When a single magnesium atom on the ruthenium (0001) surface covered by a full monolayer of hydrogen at fcc hollow sites is calculated with r2SCAN+rVV10 (remark: this method missed its lab check on metal adatoms), the adsorption energy from the free atom (negative if bound) is -1.631 eV.
We ran rev-vdW-DF2 on a single Pt adatom on bare monoclinic HfO2(-111) (remark: the same calculation in r2SCAN+rVV10 missed its lab check on metal adatoms; the adatom is metastable, as it's lower once it enters or rearranges the surface) and found that its adsorption energy from the free atom (negative if bound) is -3.012 eV.
We ran GGA-PBEsol on one adsorbed B atom on an Ta(110) substrate (remark: not checked against measurements) and found that its adsorption energy from the free atom (negative if bound) is -6.852 eV.
We ran r2SCAN+rVV10 on isolated Al_ad on Co(0001) (biaxial tension, ε = 1.5%) (remark: this method missed its lab check on metal adatoms) and found that its adsorption energy from the free atom (negative if bound) is -3.924 eV.
We ran RPBE on one adsorbed Cr atom on an Ir(100) substrate (remark: the same calculation in r2SCAN+rVV10 missed its lab check on metal adatoms; functionals disagree on its spin) and found that its adsorption energy from the free atom (negative if bound) is -3.744 eV.
When one adsorbed O atom on an Ag(110) substrate is calculated with RPBE (remark: not checked against measurements), the adsorption energy from the free atom (negative if bound) is -3.096 eV.
We ran rev-vdW-DF2 on a single Ni adatom on monolayer MoSe<sub>2</sub> (remark: the same calculation in r2SCAN+rVV10 missed its lab check on metal adatoms; the program warned about an electronic state) and found that its adsorption energy from the free atom (negative if bound) is -3.010 eV.
We ran rev-vdW-DF2 on an individual Zn atom on an uncovered RuAl(110) substrate (remark: the same calculation in r2SCAN+rVV10 missed its lab check on metal adatoms) and found that its adsorption energy from the free atom (negative if bound) is -1.585 eV.
We ran r2SCAN+rVV10 on one adsorbed Cr atom on an Al(111) substrate (remark: this method missed its lab check on metal adatoms) and found that its adsorption energy from the free atom (negative if bound) is -2.025 eV.
When one adsorbed Cu atom on a (0001)-oriented Ti substrate compressed by 3% along both in-plane directions is calculated with RPBE (remark: the same calculation in r2SCAN+rVV10 missed its lab check on metal adatoms; the clean slab's structure differs between functionals), the adsorption energy from the free atom (negative if bound) is -3.086 eV.
When an isolated In adatom on TiN(111) with O adsorbed at full coverage on the would-be N sites of the next layer is calculated with rev-vdW-DF2 (remark: the same calculation in r2SCAN+rVV10 missed its lab check on metal adatoms; an idealized termination), the adsorption energy from the free atom (negative if bound) is -2.779 eV.
We ran GGA-PBEsol on one adsorbed Zr atom on an Pt(100) substrate (remark: the same calculation in r2SCAN+rVV10 missed its lab check on metal adatoms) and found that its adsorption energy from the free atom (negative if bound) is -9.767 eV.